The point defect Ga_{Zn} (site 4 of 5) in Zn5Hg2MgS8 (P3m1, No. 156) (1 of 15 replaced) was studied in WC (remark: doubtful: it includes the strain energy of another functional's geometry), where its substitution energy equals 1.16 eV.
Within PBEsol, the point defect Sr_{Ba} in Mn2BaAs2 (I4/mmm, No. 139) (1 of 5 replaced) is found to have a substitution energy of 0.27 eV.